| compound | space group | system | functional | remark | result |
|---|---|---|---|---|---|
| Ni<sub>2</sub>AuAg | No. 225 | constrained to the Ni<sub>2</sub>AuSn lattice | GAM | - | near-Fermi-level density of states (DOS, window half-width ≈ 0.2 eV) 1.621 states/eV per atom; avg. Fermi velocity v<sub>F</sub> 1.557 10⁵ m/s; spin polarization ratio near the Fermi energy -77.73 %; maximum spin magnetic moment on a single atom 0.337 μB |
| MgTiRuIr | F-43m | -1% biaxial strain in the (111) plane | LDA+SOC | - | near-Fermi-level density of states (DOS, window half-width ≈ 0.2 eV) 0.719 states/eV per atom; avg. Fermi velocity v<sub>F</sub> 4.128 10⁵ m/s |
| LuZrZn<sub>6</sub> | No. 187 | - | AM05 | - | near-Fermi-level density of states (DOS, window half-width ≈ 0.2 eV) 0.398 states/eV per atom |
| BaPtZn<sub>2</sub>Si | No. 107 | - | r2SCAN | - | near-Fermi-level density of states (DOS, window half-width ≈ 0.2 eV) 0.382 states/eV per atom; Drude plasma energy ħω_p averaged over directions 4.505 eV; Drude ħω_p (ab-plane component) 4.119 eV; ħω_p,c 5.192 eV; bulk resistivity × MFP, directional mean 17.68 10⁻¹⁶ Ω m²; in-plane ρλ product 18.13 10⁻¹⁶ Ω m² |
| Ru<sub>2</sub>Al<sub>3</sub> | No. 139 | - | PBEsol | - | near-Fermi-level density of states (DOS, window half-width ≈ 0.2 eV) 0.276 states/eV per atom; Drude plasma energy ħω_p averaged over directions 4.329 eV; Drude ħω_p (ab-plane component) 4.851 eV; ħω_p,c 3.026 eV; bulk resistivity × MFP, directional mean 16.69 10⁻¹⁶ Ω m²; in-plane ρλ product 13.64 10⁻¹⁶ Ω m² |
| LiSnP | No. 166 | - | HSE06 | - | near-Fermi-level density of states (DOS, window half-width ≈ 0.2 eV) 0.055 states/eV per atom |
| Si<sub>7</sub>C | No. 115 | under biaxial strain of +1% in the (001) plane, other dimensions fixed | r2SCAN | doubtful: the average over energy may be far from the value at the Fermi level itself, and can even change the other way | near-Fermi-level density of states (DOS, window half-width ≈ 0.2 eV) 0.023 states/eV per atom |
| Hf<sub>3</sub>RuN<sub>4</sub> | No. 65 | - | PBEsol | - | near-Fermi-level density of states (DOS, window half-width ≈ 0.2 eV) 0.454 states/eV per atom |
| NbTi3CN3 | P3m1 | - | r²SCAN+D3(BJ)-ATM | - | near-Fermi-level density of states (DOS, window half-width ≈ 0.2 eV) 0.397 states/eV per atom; spin polarization ratio near the Fermi energy 51.13 %; maximum spin magnetic moment on a single atom 0.595 μB |
| Ru3Pd3Ge2Si | Amm2 | - | HSE06 | - | near-Fermi-level density of states (DOS, window half-width ≈ 0.2 eV) 0.337 states/eV per atom |
| RuCo<sub>2</sub>Al<sub>3</sub> | No. 123 | - | LAK | - | near-Fermi-level density of states (DOS, window half-width ≈ 0.2 eV) 0.307 states/eV per atom |
| TaV<sub>2</sub>Mn | No. 71 | - | HISS | - | near-Fermi-level density of states (DOS, window half-width ≈ 0.2 eV) 0.405 states/eV per atom; avg. Fermi velocity v<sub>F</sub> 5.713 10⁵ m/s |